Simulation summary

## the reaction Ni(acac)2* → Ni(CH3C(O)CC(CH3)O)(acac)* + H* on Al/Ni-terminated NiAl(110) precovered with 7.3 CH3 per nm², 1.64 nm² cell, acac: acetylacetonate
RPBE//rev-vdW-DF2 results
remark: it binds differently on the clean surface
transition-state destabilization relative to the clean surface, both energies referenced to the gas (positive = less stable): 2.12 eV

## the reaction Ru(acac)2(CO)2* → Ru(CH3C(O)CHC(CH2)O)(acac)(CO)2* + H* on Ru(0001) precovered with 13.2 Al per nm², 1.59 nm² cell, acac: acetylacetonate
rev-vdW-DF2 results
remark: this method missed its lab check on clean surfaces' barriers; the surface itself rearranges; the search may have missed a lower arrangement of the layer; it binds differently on the clean surface
transition-state destabilization relative to the clean surface, both energies referenced to the gas (positive = less stable): 0.86 eV

## H<sub>2</sub>(ads) → 2 H(ads) on Rh(111) with 7.0 preadsorbed Cl atoms per nm², 1.01 nm² cell
r²SCAN+rVV10//rev-vdW-DF2 results
remark: the same calculation in rev-vdW-DF2 missed its lab check on clean surfaces' barriers; the slab's lower magnetic state isn't used; it binds differently on the clean surface
transition-state destabilization relative to the clean surface, both energies referenced to the gas (positive = less stable): 0.70 eV

## surface reaction MoO<sub>2</sub>F<sub>2</sub>_ads → MoOF<sub>2</sub>_ads + O_ads on Mo(110) with 23.2 × 10¹⁴ cm⁻² of preadsorbed B, 1.12 nm² cell
optB88-vdW//rev-vdW-DF2 results
remark: the same calculation in rev-vdW-DF2 missed its lab check on clean surfaces' barriers; the clean surface was searched harder than the layer
transition-state destabilization relative to the clean surface, both energies referenced to the gas (positive = less stable): 2.69 eV

## the reaction Ir(MeCp)(chd)* → Ir(cyclo[C(CH2)CHCHCHCH])(chd)* + H* on Ir(111) precovered with 1.2 (MeCp) per nm², 1.61 nm² cell, chd: 1,3-cyclohexadiene
RPBE//rev-vdW-DF2 results
remark: it binds differently on the clean surface
transition-state destabilization relative to the clean surface, both energies referenced to the gas (positive = less stable): 0.43 eV

## the reaction Ni(iPr-amd)2* → Ni(CH3CH(CH3)NC(CH2)NCH(CH3)CH3)(iPr-amd)* + H* on Ni/Si-terminated NiSi(111) precovered with 2.6 Si per nm², 1.54 nm² cell, iPr-amd: N,N'-diisopropylacetamidinate
r²SCAN+rVV10//rev-vdW-DF2 results
remark: the same calculation in rev-vdW-DF2 missed its lab check on clean surfaces' barriers; the clean surface was searched harder than the layer; it binds differently on the clean surface
transition-state destabilization relative to the clean surface, both energies referenced to the gas (positive = less stable): 1.63 eV

## reaction Si3H8* → SiH3SiH2* + SiH3* on Si-terminated C54-TiSi2(111) precovered with 8.8 Si per nm², 1.36 nm² cell
r²SCAN+rVV10//rev-vdW-DF2 results
remark: the same calculation in rev-vdW-DF2 missed its lab check on clean surfaces' barriers; it binds differently on the clean surface
transition-state destabilization relative to the clean surface, both energies referenced to the gas (positive = less stable): 0.88 eV

## reaction ScCl* → Sc* + Cl* on Al/Sc-terminated Al3Sc(111) precovered with 12.1 N per nm², 1.16 nm² cell
r²SCAN+rVV10//rev-vdW-DF2 results
remark: the same calculation in rev-vdW-DF2 missed its lab check on clean surfaces' barriers; the layer has a lower arrangement that the search missed; the barrier may be too high, as the path starts above the reactants' lowest state; the surface itself rearranges; the layer rearranges into a higher form than its reference, and a lower one may exist; may include a further rebuilding of the surface
transition-state destabilization relative to the clean surface, both energies referenced to the gas (positive = less stable): -2.66 eV

## transfer of one hydrogen atom from SiH<sub>2</sub>Cl<sub>2</sub>* to the surface, leaving SiHCl<sub>2</sub>*, on Cl-modified CoSi(100) (Co/Si-terminated, 8.5 preadsorbed Cl/nm²), 1.17 nm² cell
r²SCAN+rVV10//rev-vdW-DF2 results
remark: the same calculation in rev-vdW-DF2 missed its lab check on clean surfaces' barriers; the surface itself rearranges; the energy of spin polarization is rev-vdW-DF2's; getting through the layer probably has a higher barrier; the slab's lower magnetic state isn't used; it binds differently on the clean surface; the top lies below the separated reactants or products
transition-state destabilization relative to the clean surface, both energies referenced to the gas (positive = less stable): 2.03 eV

## reaction Al(CH3)3* → Al(CH3)2* + CH3* on Al-terminated RuAl(100) precovered with 6.5 CH3 per nm², 1.07 nm² cell
r²SCAN+rVV10//rev-vdW-DF2 results
remark: the same calculation in rev-vdW-DF2 missed its lab check on clean surfaces' barriers; the layer rearranges into a higher form than its reference, and a lower one may exist; only an estimate, as no saddle converged; it binds differently on the clean surface
transition-state destabilization relative to the clean surface, both energies referenced to the gas (positive = less stable): 1.28 eV

## cleavage of Al(CH<sub>3</sub>)<sub>3</sub>* into Al(CH<sub>3</sub>)<sub>2</sub>* and CH<sub>3</sub>* on the aluminum-terminated (001) face of theta-CuAl<sub>2</sub> already bearing 6.8 adsorbed CH<sub>3</sub> per square nanometer, 1.46 nm² cell
r²SCAN+rVV10//rev-vdW-DF2 results
remark: the same calculation in rev-vdW-DF2 missed its lab check on clean surfaces' barriers; the surface itself rearranges; the layer rearranges into a higher form than its reference, and a lower one may exist; it binds differently on the clean surface
transition-state destabilization relative to the clean surface, both energies referenced to the gas (positive = less stable): 1.30 eV